Simulation summary

RPBE on r²SCAN geometries run on interstitially incorporated Au in amorphous TaN, starting positions at the largest voids, after relaxation, mean over sites (remark: the same calculation in r2SCAN missed its lab check; a learned potential made the glass; an estimate, as the glass settled further at some sites; a lower path may be missing; single hops understate the barrier to diffusion) finished: transition-state solution energy for the easiest hop, relative to bulk gold = 3.86 eV
PBEsol on r²SCAN geometries run on an extra Mg atom in amorphous W2N, relaxed from the largest voids, mean over sites (remark: the same calculation in r2SCAN missed its lab check; a learned potential made the glass; the glass settled further at some sites; an estimate, as the glass settled further at some sites; single hops understate the barrier to diffusion) finished: transition-state solution energy for the easiest hop, relative to bulk magnesium = 1.60 eV